Calculated properties

HfNbC2 (P3m1), P substituting for C, 1 in 18 by PET-OMat-S (machine-learned potential) => substitution energy 0.7 eV
BiSb3Te6 (P1), I substituting for Te (site 3 of 6), 1 in 18 by r2SCAN+D3(BJ) => substitution energy 0.1 eV